First-principles data

Au1 Ca1 Cd3 (No. 107) | MACE-MPA-0 (machine-learned potential) | cell volume per atom: 25.1 Å^3/atom
Ga3 Mg1 Rh4 (No. 65) | PET-OMAD-S (machine-learned potential) (remark: without LO-TO splitting) | top zone-centre optical mode: 327 cm-1